{"compound": "BaSr2Sn3O9", "space_group": "P-3m1", "method": "MACE-MPA-0 (machine-learned potential)", "bulk modulus [GPa]": 137}
{"compound": "AsPI6", "space_group": "R3", "method": "PET-OMAD-S+D3(BJ) (machine-learned potential)", "bulk modulus [GPa]": 22}
{"compound": "MgCd2C3N6", "space_group": "C2/m", "method": "DFT-PBEsol", "bulk modulus [GPa]": 99}
{"compound": "Cd12S10TeSe", "space_group": "P1", "method": "PET-MAD-S 1.6 (machine-learned potential)", "bulk modulus [GPa]": 57}
{"compound": "potassium yttrium tetrafluoride (KYF4)", "space_group": "R-3m", "method": "DFT (LDA)", "bulk modulus [GPa]": 66}
{"compound": "In6P4SbAs", "space_group": "C2", "method": "PET-MAD-S 1.6 (machine-learned potential)", "bulk modulus [GPa]": 59}
{"compound": "SnSi2CGe2", "space_group": "Imm2", "method": "PET-MAD-S 1.6 (machine-learned potential)", "bulk modulus [GPa]": 92}
{"compound": "HfTa2C3", "space_group": "Immm", "method": "MACE-MPA-0 (machine-learned potential)", "bulk modulus [GPa]": 351}